Computed values

compound	space group	system	method	remark	zinc-67 hyperfine interaction along the principal axis of weakest coupling [MHz]	intermediate-magnitude principal value of the ⁶⁷Zn hyperfine tensor [MHz]	⁶⁷Zn A-tensor principal value (largest by magnitude) [MHz]
β-Ga₂O₃	C2/m	Ca–Zn defect pair (Ca_Ga–Zn_Ga), charge -1, spin 1/2, on the Ga site with 4 O at a mean 1.84 Å and the Ga site with 6 O at a mean 2.00 Å, about C1 symmetry, nucleus: Zn with 4 O at 1.88 to 1.97 Å, part of the defect, 1.97 Å from the atom with the most spin	HSE06	the isotropic part lacks core polarization	-11.7	-12.6	-17.2
α-Al₂O₃	-	La–Zn defect pair (La_Al–Zn_Al), charge 0, spin 1/2, about C1 symmetry, nucleus: Zn with 4 O at 1.88 to 2.06 Å, part of the defect, 2.43 Å from the atom with the most spin	HSE06	the isotropic part lacks core polarization	-8.79	-9.83	-12.0